| crystal | case | theory | remark | greatest recoil energy of any of the slab's Cl atoms [eV] |
|---|---|---|---|---|
| GaN(0001) at an Cl coverage of 3/4 relative to the outermost Ga atoms | one impact of a neutral 15 eV Ar atom, incident along the normal, aimed at a point 0.1 Å from the highest Ga atom, on a line that passes 1.78 Å from Cl 1.8 Å above the top and 1.85 Å from Cl 1.8 Å above the top, slab at 0 K | r2SCAN molecular dynamics | one trajectory, not a mean | 2.04 |